crystal  space group  theory  remark  result
Au4Ge4Bi3Sb  P3m1  rev-vdW-DF2  doubtful: it includes the strain energy of another functional's geometry  AuGeBi–AuGeSb mixing energy (P3m1 endmembers as reference) 2.593 meV per atom
Al2 Co3 Ge1  P4/mmm  HSE12  doubtful  average volume per atom 11.7 Å^3/atom